Calculated properties

| Formula | System | Theory | Remark | Formation energy with the Fermi level at midgap [eV] | Equilibrium charge state for a mid-gap Fermi level [e] |
|---|---|---|---|---|---|
| tetragonal perovskite BaO3Ti | C_i, chemical potentials referenced to the elemental phases | rev-vdW-DF2 with HSE06 band edges | the perfect host is probably unstable at 0 K; a lower state may be missing; not checked against measurements | 1.29 | 4 |